ErB₂C₂ (space group P4/mbm, No. 127) was studied in r²SCAN with spin–orbit coupling (remark: The undoped crystal's own electrons and holes change the coefficient by 10 μV/K or more up to 10²¹ per cm³ at 300 K, up to 10²¹ at 600 K and up to 10²¹ at 900 K, and the second set's often at heavier doping and lower temperature too. Those values, of which some even have their sign reversed, hang on the overlap, and on giving electrons and holes the same relaxation time. r2SCAN can close a real gap. In the DFT code and without spin-orbit coupling, HSE06 gives these bands no gap), where its undoped electrical conductivity over relaxation time along the a axis at room temperature equals 580 ×10¹⁸ per Ω m s, its undoped electrical conductivity over relaxation time along the a axis at 600 K equals 580 ×10¹⁸ per Ω m s, its undoped electrical conductivity over relaxation time along the a axis at 900 K equals 570 ×10¹⁸ per Ω m s, its conductivity-to-relaxation-time ratio (undoped, c direction, 300 K) equals 570 ×10¹⁸ per Ω m s, its conductivity-to-relaxation-time ratio (undoped, c direction, 600 K) equals 560 ×10¹⁸ per Ω m s and its conductivity-to-relaxation-time ratio (undoped, c direction, 900 K) equals 560 ×10¹⁸ per Ω m s.
CaBi₂O₅ (space group Cmcm, No. 63) was studied in r²SCAN with spin–orbit coupling (remark: The undoped crystal's own electrons and holes change the coefficient by 10 μV/K or more up to 10²¹ per cm³ at 300 K, up to 10²¹ at 600 K and up to 10²¹ at 900 K, and the second set's often at heavier doping and lower temperature too. Those values, of which some even have their sign reversed, hang on the overlap, and on giving electrons and holes the same relaxation time. r2SCAN can close a real gap. HSE06 gives these bands no gap), where its undoped electrical conductivity over relaxation time along the a axis at room temperature equals 430 ×10¹⁸ per Ω m s, its undoped electrical conductivity over relaxation time along the a axis at 600 K equals 430 ×10¹⁸ per Ω m s, its undoped electrical conductivity over relaxation time along the a axis at 900 K equals 430 ×10¹⁸ per Ω m s, its conductivity-to-relaxation-time ratio (undoped, b direction, 300 K) equals 9.9 ×10¹⁸ per Ω m s, its conductivity-to-relaxation-time ratio (undoped, b direction, 600 K) equals 10 ×10¹⁸ per Ω m s and its conductivity-to-relaxation-time ratio (undoped, b direction, 900 K) equals 11 ×10¹⁸ per Ω m s.
Ca₃CrN₄ (space group Pnma, No. 62) was studied in r²SCAN with spin–orbit coupling, where its 900 K conductivity-to-relaxation-time ratio (undoped) equals 0.00014 ×10¹⁸ per Ω m s.
Within r²SCAN with spin–orbit coupling, Ti₃GaC₂ MAX phase (remark: The undoped crystal's own electrons and holes change the coefficient by 10 μV/K or more up to 10²¹ per cm³ at 300 K, up to 10²¹ at 600 K and up to 10²¹ at 900 K, and the second set's often at heavier doping and lower temperature too. Those values hang on the overlap, and on giving electrons and holes the same relaxation time. r2SCAN can close a real gap. HSE06 gives these bands no gap) is found to have a 300 K conductivity-to-relaxation-time ratio (undoped) of 260 ×10¹⁸ per Ω m s, a 600 K conductivity-to-relaxation-time ratio (undoped) of 260 ×10¹⁸ per Ω m s and a 900 K conductivity-to-relaxation-time ratio (undoped) of 260 ×10¹⁸ per Ω m s.
AgGa2AsSe2 (space group I-4m2) was studied in HSE06 with spin–orbit coupling, where its undoped electrical conductivity over relaxation time along the a axis at 600 K equals 0.00092 ×10¹⁸ per Ω m s, its undoped electrical conductivity over relaxation time along the a axis at 900 K equals 0.030 ×10¹⁸ per Ω m s, its conductivity-to-relaxation-time ratio (undoped, c direction, 600 K) equals 0.00065 ×10¹⁸ per Ω m s and its conductivity-to-relaxation-time ratio (undoped, c direction, 900 K) equals 0.021 ×10¹⁸ per Ω m s.
DyCuGe (space group P6₃mc, No. 186) was studied in r²SCAN with spin–orbit coupling (remark: The undoped crystal's own electrons and holes change the coefficient by 10 μV/K or more up to 10²¹ per cm³ at 300 K, up to 10²¹ at 600 K and up to 10²¹ at 900 K, and the second set's often at heavier doping and lower temperature too. Those values, of which some even have their sign reversed, hang on the overlap, and on giving electrons and holes the same relaxation time. r2SCAN can close a real gap. In the DFT code and without spin-orbit coupling, HSE06 gives these bands no gap), where its 300 K conductivity-to-relaxation-time ratio (undoped) equals 96 ×10¹⁸ per Ω m s, its 600 K conductivity-to-relaxation-time ratio (undoped) equals 98 ×10¹⁸ per Ω m s and its 900 K conductivity-to-relaxation-time ratio (undoped) equals 100 ×10¹⁸ per Ω m s.
Ca₅P₈ (space group C2/m, No. 12) was studied in r²SCAN with spin–orbit coupling, where its 900 K conductivity-to-relaxation-time ratio (undoped) equals 0.0021 ×10¹⁸ per Ω m s.
Within HSE06 with spin–orbit coupling, rock-salt PbTe (space group Fm-3m) is found to have a 300 K conductivity-to-relaxation-time ratio (undoped) of 0.046 ×10¹⁸ per Ω m s, a 600 K conductivity-to-relaxation-time ratio (undoped) of 0.91 ×10¹⁸ per Ω m s and a 900 K conductivity-to-relaxation-time ratio (undoped) of 3.6 ×10¹⁸ per Ω m s.
Within HSE06 with spin–orbit coupling, cubic BaBiO3 (space group Fm-3m) is found to have a 300 K conductivity-to-relaxation-time ratio (undoped) of 0.059 ×10¹⁸ per Ω m s, a 600 K conductivity-to-relaxation-time ratio (undoped) of 1.6 ×10¹⁸ per Ω m s and a 900 K conductivity-to-relaxation-time ratio (undoped) of 5.8 ×10¹⁸ per Ω m s.
Within HSE06 with spin–orbit coupling, Si₂Te (space group Cmcm, No. 63) is found to have a 300 K conductivity-to-relaxation-time ratio (undoped) of 0.81 ×10¹⁸ per Ω m s, a 600 K conductivity-to-relaxation-time ratio (undoped) of 3.2 ×10¹⁸ per Ω m s and a 900 K conductivity-to-relaxation-time ratio (undoped) of 6.4 ×10¹⁸ per Ω m s.
Within r²SCAN with spin–orbit coupling, Ti₂Pt₂GaSb (space group I4̄2d, No. 122) (remark: The undoped crystal's own electrons and holes change the coefficient by 10 μV/K or more up to 10¹⁸ per cm³ at 600 K and up to 10¹⁹ at 900 K, and the second set's often at heavier doping and lower temperature too. Those values hang on the gap, and on giving electrons and holes the same relaxation time. HSE06 gives these bands a gap of 1.34 eV) is found to have a 600 K conductivity-to-relaxation-time ratio (undoped) of 0.0034 ×10¹⁸ per Ω m s and a 900 K conductivity-to-relaxation-time ratio (undoped) of 0.082 ×10¹⁸ per Ω m s.
Within r²SCAN with spin–orbit coupling, BaPd2P4 (space group I4/mmm) (remark: The undoped crystal's own electrons and holes change the coefficient by 10 μV/K or more up to 10²¹ per cm³ at 300 K, up to 10²¹ at 600 K and up to 10²¹ at 900 K, and the second set's often at heavier doping and lower temperature too. Those values hang on the overlap, and on giving electrons and holes the same relaxation time. r2SCAN can close a real gap. HSE06 gives these bands no gap) is found to have a 300 K conductivity-to-relaxation-time ratio (undoped) of 170 ×10¹⁸ per Ω m s, a 600 K conductivity-to-relaxation-time ratio (undoped) of 170 ×10¹⁸ per Ω m s and a 900 K conductivity-to-relaxation-time ratio (undoped) of 180 ×10¹⁸ per Ω m s.